## gas-phase reaction GaMe3(thf) → GaMe3 + THF, thf: tetrahydrofuran
PBE0-D3(BJ) results
reactant Ga-O distance to the leaving group: 2.189 angstrom
overall Wiberg-Mayer bond order between the leaving ligand and the rest of the complex: 0.29
relaxed bond force constant k$_{relaxed}$ for the bond that dissociates: 49 N/m
QTAIM charge of the leaving ligand in the reactant: 0.05 e
vertical bond dissociation energy, electronic energy only: 73 kJ mol⁻¹

## gas-phase reaction GaMe2(OCH2CF3) → GaMe2 + OCH2CF3
PBE0-D3(BJ) results
reactant Ga-O distance to the leaving group: 1.812 angstrom
overall Wiberg-Mayer bond order between the leaving ligand and the rest of the complex: 0.78
relaxed bond force constant k$_{relaxed}$ for the bond that dissociates: 305 N/m
QTAIM charge of the leaving ligand in the reactant: -0.71 e
vertical bond dissociation energy, electronic energy only: 429 kJ mol⁻¹